compound	space group	system	method	remark	result
reduced-density amorphous InGaZnO4 (ρ = 5.24 g cm⁻³)	-	O atom (neighbours Ga at 1.82 Å (which has 4 O), In at 2.10 Å (4 O), In at 2.12 Å (5 O); 3.36 Å from the defect) at an O vacancy with one H 3.8 Å away (charge 0; as H on metal; the missing O was bonded to 1 In and 2 Zn; the metals nearest to the vacant site are Zn at 1.8 Å, In at 1.9 Å, Zn at 2.1 Å, Zn at 2.5 Å and Zn at 3.2 Å)	HSE06 on r²SCAN geometries	not checked against measurements; a learned potential made the glass; this form is never the stable one in HSE06	¹⁷O Fermi contact term -58.7 MHz; ¹⁷O hyperfine principal value (smallest in magnitude) -47.4 MHz; intermediate-magnitude principal value of the ¹⁷O hyperfine tensor -47.5 MHz; ¹⁷O hyperfine tensor eigenvalue of greatest magnitude -81.1 MHz
amorphous In-Zn oxide (In:Zn = 2:1)	-	O atom (of a hydroxyl; neighbours In at 2.16 Å (which has 6 O), In at 2.17 Å (5 O), In at 2.33 Å (5 O); H at 0.990 Å; 0.99 Å from the defect) at interstitial H (charge +1; as a hydroxyl; nearest metals In at 2.6 Å, In at 2.6 Å, In at 2.7 Å, Zn at 2.8 Å and Zn at 2.9 Å)	r²SCAN with a full core hole	such values missed their lab check; a learned potential made the glass	O K-edge NEXAFS onset shift referenced to the same atom without the defect 2.15 eV; O K-edge XANES centroid shift (same atom, with defect minus without) 1.00 eV
In-Zn-O in the amorphous phase (In:Zn at. ratio 1:2)	-	O atom (bonded to 2 In and 2 Zn; 2.90 Å from the defect) at an O vacancy with one H 3.9 Å away (charge -1; as H on metal; the missing O was bonded to 1 In and 3 Zn; the metals nearest to the vacant site are In at 1.7 Å, Zn at 1.8 Å, In at 2.4 Å, In at 2.5 Å and Zn at 3.2 Å)	r2SCAN	such values missed their lab check; a learned potential made the glass; it may ionize in a larger cell; metals trap two of the electrons, and in HSE06 such forms are almost never as stable as charge +1; includes a lasting rearrangement of the glass	¹⁷O quadrupolar coupling constant C_Q -2.81 MHz; asymmetry ηQ of the quadrupole coupling tensor 0.41
outward migration of carbon at Ti(0001)	-	1.9 C atoms/nm², from the most stable subsurface site within 2.15 Å of the surface to the most stable surface site	r²SCAN+rVV10 on rescaled rev-vdW-DF2 geometries	the same calculation in rev-vdW-DF2 missed its lab check; magnetic, but relaxed without spin	energy barrier for the entire pathway, neglecting zero-point vibrational energy 0.92 eV
m-HfO2(001) between two TaN(001) contacts	-	N atom (bonded to 3 Ta at 2.06 to 2.68 Å and 2 Hf at 2.10 to 2.15 Å; 0.8 Å from the defect's centre; 1.5 Å into the monoclinic HfO2(001) from the electrode's outer plane) at an O vacancy (1.9 Å into the monoclinic HfO2(001) from the electrode's outer plane) in a stack	PBEsol ΔSCF on r²SCAN geometries	atoms' shifts narrowly missed their lab check; one small model of the interface; the stack has a lower, rebuilt form; atoms move off their sites	N 1s CEBE (zero at EF, scale calibrated to one measured line) 397.30 eV; shift in the nitrogen 1s binding energy from its average in the interior of the electrode in the structure without the defect -0.71 eV; initial-state contribution to the N 1s core-level shift relative to the mean line position inside the electrode without the defect -0.80 eV; final-state (FS) part of the nitrogen 1s photoemission shift from the average line inside the electrode before the defect is introduced 0.09 eV
α-aluminum oxide	-	Mg_{Al}-Y_{Al} complex, charge 0, spin 1/2, about C1 symmetry, nucleus: Al with 6 O at 1.85 to 1.96 Å, 1.96 Å from the atom with the most spin	HSE06	-	quadrupole coupling constant CQ(²⁷Al) 5.11 MHz; asymmetry of the EFG tensor 0.57; Voronoi atomic spin population ρ 0.001 electrons; integrated s spin density inside the atomic PAW sphere -0.001 electrons; d contribution to the site's PAW-sphere spin magnetisation 0.001 electrons
α-cristobalite SiO2(101) with 4.9 single silanols per nm²	-	C atom (in C2H6NSb; bonded to 3 H and N; one of 2 alike) of the adsorbed product of the step O-Sb(NMe2)2* + H → O-Sb(NMe2)* + HNMe2 (earlier: Sb(NMe2)3 binds at O-H and loses NMe2 as HNMe2), coverage 0.61 per nm²	r²SCAN on r²SCAN+rVV10 geometries	the product may have lower forms; less sure, as electrons probably drifted into a level that the hole pulls down	final-state Bader charge of C, including the core-hole charge -0.73 e; adsorbate Bader electron gain in the core-hole state (overstates charge transfer) 0.09
TiSi2 (titanium disilicide)	Fddd	randomly distributed substitutional Pt on Ti sites, c = 2.9/100 per lattice site, or 9% relative to Ti sites only	r²SCAN on PBEsol geometries	-	density of states at the Fermi level 0.31 states/(eV atom)